First-principles data

compound, space group, method, result
KAuPaTe4, P21/m, r2SCAN+rVV10, states at Fermi level with spin-orbit coupling 0.38 per eV per atom
Ti₂IrPtCu₂In₂, "P4̄m2, No. 115", r2SCAN, mean Bader charge (Ti) 1.48 e; mean Bader charge (Ir) -1.73 e; mean Bader charge (Pt) -1.63 e; mean Bader charge (Cu) -0.24 e; mean Bader charge (In) 0.45 e
Rb3Sc2PuS6, C2/m, r2SCAN+rVV10 shifted to the HSE06 gap, refractive index at long wavelengths 2.18; electronic permittivity 4.74; refractive index at 589 nm 2.29; birefringence at long wavelengths 0.162; birefringence at 589 nm 0.225; onset of direct absorption at 1 per μm 2.65 eV
MgFeAlO₄, "P4₁22, No. 91", r2SCAN+U, mean Bader basin volume (Mg) 5.2 Å³; mean Bader basin volume (Fe) 7.5 Å³; mean Bader basin volume (Al) 3.2 Å³; mean Bader basin volume (O) 13.7 Å³
TiNF, "P4/nmm, No. 129", r2SCAN, quadrupole coupling size (N) 0.839 MHz; highest NQR line (N) 0.629 MHz; field gradient Vzz (F) 5.63 ×10²¹ V/m²; field gradient's asymmetry (F) 0.00
TaZn₁₆, "Cmcm, No. 63", r2SCAN, states at the Fermi level 0.20 per eV per atom
Sr₂Ag₃InSb₄, "P4̄m2, No. 115", r2SCAN+rVV10, mean Bader charge (Sr) 1.47 e; mean Bader charge (Ag) -0.27 e; mean Bader charge (In) 0.26 e; mean Bader charge (Sb) -0.59 e
Na3FeH7, P42/mnm, r2SCAN, r2SCAN gap without the coupling 2.09 eV
Ni₃Cu₂, "R3̄m, No. 166", r2SCAN, mean Bader charge (Ni) -0.01 e; mean Bader charge (Cu) 0.01 e
LaY₄Al₅, "P4/mmm, No. 123", r2SCAN, mean Bader basin volume (La) 25.1 Å³; mean Bader basin volume (Y) 17.7 Å³; mean Bader basin volume (Al) 29.2 Å³
Mg₂ZnSn₂, "Ibam, No. 72", r2SCAN, wavelength (dip in reflectance) 670 nm; reflectance (dip in reflectance) 54 %
ErNi2B2C, I4/mmm, r2SCAN, interband ε2 (0.5 eV) 14; interband ε2 (0.75 eV) 19; interband ε2 (1 eV) 23; interband ε2 (1.25 eV) 19; interband ε2 (1.5 eV) 18; interband ε2 (2 eV) 17
GeSe₂, "Fdd2, No. 43", r2SCAN+rVV10, bulk over shear modulus 1.64; longitudinal sound speed 2.94 km/s; transverse sound speed 1.70 km/s; mean sound speed 1.89 km/s; Debye temperature 183 K; minimum lattice thermal conductivity 0.37 W/(m K)
Ce₂MgN₂Se₂, "C2/m, No. 12", r2SCAN, field gradient Vzz (N) 0.94 ×10²¹ V/m²; field gradient's asymmetry (N) 0.41; quadrupole coupling size (N) 0.463 MHz; highest NQR line (N) 0.395 MHz; field gradient Vzz (Se) -0.65 ×10²¹ V/m²; field gradient's asymmetry (Se) 0.25
Pd8In2Se, P4/mmm, r2SCAN, absorption of a small sphere in water (400 to 700 nm) 18 μm²/μm³; absorption of a small sphere in water (700 to 1350 nm) 3.4 μm²/μm³
Y2Fe3Ni, R-3m, r2SCAN, interband ε2 (0.5 eV) 42; interband ε2 (0.75 eV) 45; interband ε2 (1 eV) 49; interband ε2 (1.25 eV) 42; interband ε2 (1.5 eV) 27; interband ε2 (2 eV) 18